[r²SCAN] Co2GeP (P21/c), (210) surface, no spin: work function = 5.0 eV